Calculated properties

PBEsol predicts that an Y dopant on an In site in orthorhombic InLaO₃ (substituted fraction x = 1/8) has a substitutional energy of -4.76 eV. PBEsol predicts that Na substituting for Ta (3-fold site) in Ba5Ta4O15 (space group P-3m1) (1 in 4) has a total magnetic moment per cell of 2 μ_B and a highest spin magnetic moment among all atomic sites of 0.583 μ_B.